DFT results

* Mg3Ti13C8 [Pm-3m]: r2SCAN net magnetic moment 0.00 μB/atom